{"formula": "intermetallic La₈TiIr₂₄Ga₁₅", "sg": "Cmm2", "xc": "r2SCAN", "net magnetization [μB/atom]": 0.0}
{"formula": "silver aluminum selenide AgAl₅Se₈", "sg": "F-43m", "xc": "r2SCAN", "net magnetization [μB/atom]": 0.0}
{"formula": "magnesium zinc sulfide Mg₄ZnS₅", "sg": "I-4m2", "xc": "r2SCAN", "net magnetization [μB/atom]": 0.0}
{"formula": "lithium magnesium chloride Li₂Mg₃Cl₈", "sg": "C2/m", "xc": "r2SCAN+rVV10", "net magnetization [μB/atom]": 0.0}
{"formula": "SnGe₇Te₈", "sg": "R3m", "xc": "r2SCAN+rVV10", "net magnetization [μB/atom]": 0.0}
{"formula": "Ca3AlO", "sg": "Pm-3m", "xc": "r2SCAN", "remark": "the magnetic order is undecided", "net magnetization [μB/atom]": 0.1}
{"formula": "MgScAlO4", "sg": "R3m", "xc": "HSE06", "net magnetization [μB/atom]": 0.0}
{"formula": "Rb16K7TlRh8Cl48", "sg": "P-3m1", "xc": "HSEsol", "net magnetization [μB/atom]": 0.0}
{"formula": "yttrium vanadium oxide Y₂VO₅", "sg": "C2/c", "xc": "HSE06", "remark": "the magnetic order is undecided", "net magnetization [μB/atom]": 0.1}
{"formula": "chromium zirconium oxide CrZr₂O₆", "sg": "P-1", "xc": "r2SCAN+U+rVV10", "net magnetization [μB/atom]": 0.2}
{"formula": "Y6Al3O", "sg": "Cmc21", "xc": "r2SCAN+rVV10", "remark": "the magnetic order is undecided", "net magnetization [μB/atom]": 0.1}
{"formula": "PbInTe2", "sg": "R-3m", "xc": "r2SCAN+rVV10", "net magnetization [μB/atom]": 0.0}
{"formula": "lithium manganese oxide Li₃MnO₃", "sg": "P4₂/mnm", "xc": "r2SCAN", "net magnetization [μB/atom]": 0.0}
{"formula": "Ca3CuZr4(AsO4)8", "sg": "Fmm2", "xc": "B3LYP", "remark": "the magnetic order is undecided", "net magnetization [μB/atom]": 0.0}
{"formula": "intermetallic MgAg₂Cd", "sg": "Fm-3m", "xc": "r2SCAN", "net magnetization [μB/atom]": 0.0}
{"formula": "Y₃Sb₂S", "sg": "P-3m1", "xc": "r2SCAN", "net magnetization [μB/atom]": 0.0}